First-principles data

α-cristobalite SiO2(101) with a single-silanol density of 4.9 nm⁻², band of the antisymmetric Ru-C stretch of CH bonded to two C and Ru (mixed with the skeletal bend at CH bonded to two C and Ru; one mode per cell) at the reacting site before the step O-Ru(C5H5)* + HCOOH → O-Ru(O2CH)* + CpH (earlier: RuCp2 binds at O-H and loses Cp as CpH), 1.6 nm² cell
functional: rev-vdW-DF2
remark: such values missed their lab check in r2SCAN+rVV10
vibrational frequency in the harmonic approximation: 466 cm^-1